DFT results

Compound	Symmetry	measured	Functional	Result
EuZr(BO3)2	R-3c	-	DFT (r2SCAN)	ρ 4.91 g/cm^3; energy relative to competing phases -1 meV atom⁻¹; cohesive energy of the solid 6.87 eV atom⁻¹
LuNi4As2	P42/mnm	-	DFT (r2SCAN)	ρ 9.81 g/cm^3; cohesive energy of the solid 4.72 eV atom⁻¹; DOS(E_F) 0.64 per eV per atom
TlVCl3	P63/mmc	-	DFT (r2SCAN)	ρ 4.81 g/cm^3; energy relative to competing phases -31 meV atom⁻¹; cohesive energy of the solid 3.66 eV atom⁻¹
α-TiO	-	density = 4.93 g/cm³ (α, monoclinic, theoretical density); TiO (phase not stated): cohesive energy = 1238.8 kJ/mol (enthalpy of atomisation at 298.15 K)	DFT (PBE)	ρ 4.89 g/cm^3; energy relative to competing phases 43 meV atom⁻¹; cohesive energy of the solid 6.72 eV atom⁻¹; DOS(E_F) 0.33 per eV per atom
Sc3Co2Sn	P-4m2	-	DFT (r2SCAN)	ρ 5.34 g/cm^3; energy relative to competing phases 393 meV atom⁻¹; cohesive energy of the solid 4.23 eV atom⁻¹; DOS(E_F) 0.95 per eV per atom
Li3AgF6	R-3	-	DFT (r2SCAN)	ρ 3.67 g/cm^3; energy relative to competing phases 63 meV atom⁻¹; cohesive energy of the solid 3.63 eV atom⁻¹
gamma-CaSO4	P6422	density = 2.61 g/cm³ (γ); CaSO4 (Cmcm): cohesive energy = 2887.8 kJ/mol (298 K, enthalpy of atomisation at 298.15 K)	DFT (PBE)	ρ 2.47 g/cm^3; energy relative to competing phases -206 meV atom⁻¹; cohesive energy of the solid 5.09 eV atom⁻¹
Zr6B2S7	P-31m	-	DFT (PBE)	ρ 3.97 g/cm^3; energy relative to competing phases 235 meV atom⁻¹; cohesive energy of the solid 6.03 eV atom⁻¹; DOS(E_F) 0.20 per eV per atom